Simulation summary

Cl3FPb2 (C2/m)
functional: r2SCAN shifted to the HSE06 gap + SOC
direct-transition absorption onset at α = 1 × 10⁴ cm⁻¹: 3.96 eV
calculated excess of the optical onset over the energy gap: 0.21 eV
direct-transition absorption onset at α = 10 × 10⁴ cm⁻¹: 4.31 eV
direct-transition absorption coefficient α(589 nm): 0.00 per μm
ideal PCE at 0.5 μm absorber thickness (direct transitions only): 0.1 %

Cl6CsErMn (P312)
functional: r2SCAN+U+rVV10 shifted to the HSE06 gap
remark: 4f levels left out
direct-transition absorption onset at α = 1 × 10⁴ cm⁻¹: 5.81 eV
calculated excess of the optical onset over the energy gap: 0.29 eV
direct-transition absorption onset at α = 10 × 10⁴ cm⁻¹: 6.82 eV
direct-transition absorption coefficient α(589 nm): 0.00 per μm
ideal PCE at 0.5 μm absorber thickness (direct transitions only): 0.0 %

CaCu2F8Sr (I-4)
functional: r2SCAN shifted to the HSE06 gap
direct-transition absorption onset at α = 1 × 10⁴ cm⁻¹: 5.23 eV
calculated excess of the optical onset over the energy gap: 0.08 eV
direct-transition absorption onset at α = 10 × 10⁴ cm⁻¹: 7.32 eV
direct-transition absorption coefficient α(589 nm): 0.00 per μm
ideal PCE at 0.5 μm absorber thickness (direct transitions only): 0.0 %

Ge9K4O20 (I41/a)
functional: r2SCAN shifted to the HSE06 gap
direct-transition absorption onset at α = 1 × 10⁴ cm⁻¹: 5.48 eV
calculated excess of the optical onset over the energy gap: 0.31 eV
direct-transition absorption onset at α = 10 × 10⁴ cm⁻¹: 6.26 eV
direct-transition absorption coefficient α(589 nm): 0.00 per μm
ideal PCE at 0.5 μm absorber thickness (direct transitions only): 0.0 %

BrF4LiU (C2/m)
functional: r2SCAN+U shifted to the HSE06 gap
direct-transition absorption onset at α = 1 × 10⁴ cm⁻¹: 3.25 eV
calculated excess of the optical onset over the energy gap: 0.00 eV
direct-transition absorption onset at α = 10 × 10⁴ cm⁻¹: 5.02 eV
direct-transition absorption coefficient α(589 nm): 0.00 per μm
ideal PCE at 0.5 μm absorber thickness (direct transitions only): 0.9 %

SrEuAl3O7 (Cmm2)
functional: r2SCAN shifted to the HSE06 gap
direct-transition absorption onset at α = 1 × 10⁴ cm⁻¹: 3.21 eV
calculated excess of the optical onset over the energy gap: 0.05 eV
direct-transition absorption onset at α = 10 × 10⁴ cm⁻¹: 3.56 eV
direct-transition absorption coefficient α(589 nm): 0.00 per μm
ideal PCE at 0.5 μm absorber thickness (direct transitions only): 2.7 %

At4ClNa5 (I4/mmm)
functional: r2SCAN+rVV10 shifted to the HSE06 gap
direct-transition absorption onset at α = 1 × 10⁴ cm⁻¹: 3.58 eV
calculated excess of the optical onset over the energy gap: 0.03 eV
direct-transition absorption onset at α = 10 × 10⁴ cm⁻¹: 4.70 eV
direct-transition absorption coefficient α(589 nm): 0.00 per μm
ideal PCE at 0.5 μm absorber thickness (direct transitions only): 0.9 %

beta-BO7PZn3
functional: r2SCAN shifted to the HSE06 gap
direct-transition absorption onset at α = 1 × 10⁴ cm⁻¹: 6.09 eV
calculated excess of the optical onset over the energy gap: 0.91 eV
direct-transition absorption onset at α = 10 × 10⁴ cm⁻¹: 7.14 eV
direct-transition absorption coefficient α(589 nm): 0.00 per μm
ideal PCE at 0.5 μm absorber thickness (direct transitions only): 0.0 %

C12H13N5O5 (P21)
functional: r2SCAN+rVV10 shifted to the HSE06 gap
direct-transition absorption onset at α = 1 × 10⁴ cm⁻¹: 4.05 eV
calculated excess of the optical onset over the energy gap: 0.12 eV
direct-transition absorption onset at α = 10 × 10⁴ cm⁻¹: 4.27 eV
direct-transition absorption coefficient α(589 nm): 0.00 per μm
ideal PCE at 0.5 μm absorber thickness (direct transitions only): 0.0 %

CaO8S2Sr (P-3m1)
functional: r2SCAN shifted to the HSE06 gap
direct-transition absorption onset at α = 1 × 10⁴ cm⁻¹: 7.52 eV
calculated excess of the optical onset over the energy gap: 0.37 eV
direct-transition absorption onset at α = 10 × 10⁴ cm⁻¹: 8.86 eV
direct-transition absorption coefficient α(589 nm): 0.00 per μm
ideal PCE at 0.5 μm absorber thickness (direct transitions only): 0.0 %

Ca2Mn2Si4O11(OH)4·2H2O (C2)
functional: r2SCAN+U shifted to the HSE06 gap
direct-transition absorption onset at α = 1 × 10⁴ cm⁻¹: 3.78 eV
calculated excess of the optical onset over the energy gap: 0.60 eV
direct-transition absorption onset at α = 10 × 10⁴ cm⁻¹: 4.62 eV
direct-transition absorption coefficient α(589 nm): 0.00 per μm
ideal PCE at 0.5 μm absorber thickness (direct transitions only): 0.8 %

Cs3F6RbTl2 (C2/m)
functional: r2SCAN shifted to the HSE06 gap
direct-transition absorption onset at α = 1 × 10⁴ cm⁻¹: 5.43 eV
calculated excess of the optical onset over the energy gap: 0.31 eV
direct-transition absorption onset at α = 10 × 10⁴ cm⁻¹: 5.53 eV
direct-transition absorption coefficient α(589 nm): 0.00 per μm
ideal PCE at 0.5 μm absorber thickness (direct transitions only): 0.0 %